First-principles data

compound	space group	measured	theory	result
CeNiAs	P-6m2	-	r²SCAN	crystal density 7.78 g cm⁻³; energy above the convex hull of competing phases 40 meV/atom; cohesive energy Ec 4.96 eV/atom; D(EF) 0.59 per eV per atom
tetrarooseveltite (BiAsO4)	-	BiAsO4 (phase not stated): formation enthalpy = -795.21 kJ/mol, or -1.3736 eV/atom (298.15 K)	r²SCAN	ΔHf -1.4 eV/atom